Simulation summary

- MnH₁₀C₈O₁₂ (space group P1̄, triclinic): r²SCAN+U+rVV10 CBM effective mass 3.20 m_e
- C17H16Br2N2 (space group P21): r²SCAN+rVV10 CBM effective mass 2.90 m_e
- barium germanate (space group P1̄, triclinic): r2SCAN CBM effective mass 0.45 m_e
- Ba₂BiS₆U (space group C2/m, monoclinic): r²SCAN+rVV10 CBM effective mass 2.10 m_e
- O₇Si₂V₂ (space group Fd3̄m, cubic): r²SCAN+U CBM effective mass 2.40 m_e
- ordered CaZr₀.₂₅Ti₀.₇₅GeO₅ (space group P1̄, triclinic): r2SCAN CBM effective mass 1.90 m_e
- Tl2YNpSe4 (space group P2/m): r²SCAN+rVV10 CBM effective mass 0.66 m_e
- C₁₇H₁₅BrO₃ (space group P1̄, triclinic): r²SCAN+rVV10 CBM effective mass 25.00 m_e
- CaN₄Sc₂Si (space group Cmcm, orthorhombic): r2SCAN CBM effective mass 0.49 m_e
- Li₂MgO₄Ti (space group I4̄m2, tetragonal): r2SCAN CBM effective mass 0.85 m_e
- GaO₃Y (space group P6₃/mmc, hexagonal): r2SCAN CBM effective mass 0.38 m_e
- K₃Sc₂Se₆U (space group C2/m, monoclinic): r²SCAN+rVV10 CBM effective mass 0.72 m_e